Computed values

HfTi2TaNb2N6 (Pmm2) / PBE / density of states within about 0.4 eV of the Fermi energy 0.413 states/eV per atom / energy relative to the composition-weighted average of HfTi2Nb3N6 and HfTi2Ta3N6 in their Pmm2 forms 4.474 meV per atom
TaSe2, neutral Se vacancy in a sheet, 36-atom cell / r²SCAN / density of states within about 0.4 eV of the Fermi energy 0.286 states/eV per atom
monoclinic Fe4Ni3PdB8 (Cm, #8) / revPBE (remark: doubtful) / density of states within about 0.4 eV of the Fermi energy 0.469 states/eV per atom
trigonal SnGe6Si (P3m1, #156) / revPBE / density of states within about 0.4 eV of the Fermi energy 0.067 states/eV per atom
trigonal TaWMoP3 (P3m1, #156) / PBEsol / density of states within about 0.4 eV of the Fermi energy 0.412 states/eV per atom
SrCaMg4 (P63mc) / PBEsol+D3(BJ) (remark: doubtful) / density of states within about 0.4 eV of the Fermi energy 0.747 states/eV per atom
triclinic GeSi9C2 (P1, #1), neutral C vacancy (V_C) (site 1 of 2), 24-atom cell / PBEsol / density of states within about 0.4 eV of the Fermi energy 0.170 states/eV per atom
Al3V3C4O4 (Pm), neutral V vacancy (next to 2 C and 3 O), 28-atom cell / PBE / density of states within about 0.4 eV of the Fermi energy 0.214 states/eV per atom / electron spin polarization in an energy window around E_F 46.03 % / net spin magnetic moment per cell 2.647 μ_B / largest on-site spin moment 0.840 μ_B
hexagonal Ti5Ge3 (P63/mcm, #193), neutral H interstitial defect (H_i), 32-atom cell / optB88-vdW / density of states within about 0.4 eV of the Fermi energy 0.798 states/eV per atom
TiHf2NbC4 (P-1), B substituting for C (next to 3 Hf, 1 Nb and 2 Ti), 1 in 16 / r²SCAN / density of states within about 0.4 eV of the Fermi energy 0.208 states/eV per atom
hexagonal LaCuSi (P63/mmc, #194), Ge dopant on a Si site (Ge_Si), 1 in 8 / PBE / density of states within about 0.4 eV of the Fermi energy 0.576 states/eV per atom
trigonal Pt3SeS5 (P3m1, #156) / PBE+D3(BJ) / density of states within about 0.4 eV of the Fermi energy 0.152 states/eV per atom
tetragonal ThNi2Ge2 (I4/mmm, #139), under +0.75% of biaxial strain in the (001) plane (on the ordered crystal's own axes) / rev-vdW-DF2 / density of states within about 0.4 eV of the Fermi energy 0.647 states/eV per atom
TaC (P63/mmc), neutral Ta interstitial, 32-atom cell / PBE / density of states within about 0.4 eV of the Fermi energy 0.380 states/eV per atom
cubic Hf4C3N (Pm-3m, #221), neutral N on the C site (N_C), 32-atom cell / PBE / density of states within about 0.4 eV of the Fermi energy 0.188 states/eV per atom
orthorhombic Si5Ge2CSn2 (Imm2, #44) / PBE / density of states within about 0.4 eV of the Fermi energy 0.148 states/eV per atom
cubic Li2AuGe (F-43m, #216), Ga dopant on an Au site (Ga_Au), 1 in 8 / r²SCAN (remark: doubtful: the k-mesh, or the interpolation on it, may be too coarse) / density of states within about 0.4 eV of the Fermi energy 0.207 states/eV per atom
orthorhombic Ni3AgCu2Sn2 (Cmmm, #65), Zn dopant on a Cu site (Zn_Cu) (next to 8 Ni and 4 Sn), 12.5% Zn / PBE / density of states within about 0.4 eV of the Fermi energy 0.494 states/eV per atom
cubic InWO3 (Pm-3m, #221) / RPBE (remark: doubtful) / density of states within about 0.4 eV of the Fermi energy 0.256 states/eV per atom
rock salt yttrium antimonide (Fm-3m, #225), La dopant on an Y site (La_Y), 1 in 16 / rSCAN / density of states within about 0.4 eV of the Fermi energy 0.117 states/eV per atom
trigonal MgAl2 (P-3m1, #164) / revPBE / density of states within about 0.4 eV of the Fermi energy 0.424 states/eV per atom
rhombohedral WTi3C4 (R-3m, #166), Ta dopant on a Ti site (Ta_Ti) (site 2 of 2), 1 in 12 / r²SCAN / density of states within about 0.4 eV of the Fermi energy 0.280 states/eV per atom
tetragonal ThSbTe (P4/nmm, #129), neutral Th vacancy (V_Th), 24-atom cell / PBEsol / density of states within about 0.4 eV of the Fermi energy 0.295 states/eV per atom
Sc5Si3 (P63/mcm) / LDA / density of states within about 0.4 eV of the Fermi energy 0.730 states/eV per atom